Calculated properties

Ca3Fe2W2O12 in R3m
functional: r²SCAN
Neel temperature: 84 K
magnetic transition temperature (MFA): 116 K
Weiss temperature: -214 K
magnon bandwidth: 17 meV
maximum magnon velocity: 12 km s⁻¹
lowest spin-wave speed c_min: 8.1 km s⁻¹

K₃ScTa₂O₈ in No. 164
functional: r²SCAN
ΔE_hull: 77 meV per atom
cohesive energy Ec: 6.11 eV atom⁻¹
density: 4.73 g/cc
E_form (SOC): -2.882 eV atom⁻¹

NaGdGeO4 in Pnma
functional: r²SCAN
C44: 40.5 GPa
C55: 47.1 GPa
C66: 44.7 GPa

Mn₃F₁₀ in No. 2
functional: r2SCAN+U
calculated band gap Eg: 0.33 eV

Ba₇IrAu₃ in No. 8
functional: r²SCAN
bulk modulus B: 21 GPa

Ca₅Zn₂Sb in No. 140
functional: r²SCAN
magnetisation μ0M: 0.078 T
spin polarization at the Fermi level: 32 %

Ba₃PaF₁₀ in No. 63
functional: HSE
calculated band gap Eg: 3.25 eV

W9CoAl3C3 in P63/mmc
functional: r²SCAN
Al quadrupolar coupling constant CQ (absolute value): 0.166 MHz
Al NQR frequency ν_NQR (highest line): 0.045 MHz
Vzz(C): -0.74 ×10²¹ V/m²
EFG asymmetry (C): 0.34

ScHfNi₂Ga₄ in No. 38
functional: r²SCAN
E_f: -0.64 eV atom⁻¹

MgNiO₂ in No. 166
functional: r2SCAN+U
net magnetic moment μ: 0.00 μ_B/atom

YFe₂Al₃ in No. 63
functional: r²SCAN
ρλ along the worst axis: 25.7 ×10⁻¹⁶ Ω m²
charge-current spin polarization Pj: 41 %

Cs2RbMgF5 in Immm
functional: r2SCAN+SOC
valence-band spin splitting Δv: 0.00 meV
linear spin-splitting coefficient for holes: 0.00 eV Å
spin-orbit-induced spin splitting in the conduction band: 0.00 meV
SOC-induced spin-splitting parameter α (conduction band): 0.00 eV Å

Pt₂IrSe₆ in No. 12
functional: r2SCAN+rVV10
ε2^inter(3 eV): 13
ε2^inter(5 eV): 5.1

Ba₃PdAu in No. 12
functional: r²SCAN
dip position in the reflection spectrum: 510 nm
reflectance R(λ_dip): 34 %

Cs₂Mn₃PuF₁₂ in No. 12
functional: r2SCAN+U
volume per atom: 18.2 Å3/atom

ZrVTe₄ in No. 12
functional: HSE
calculated band gap Eg: 0.00 eV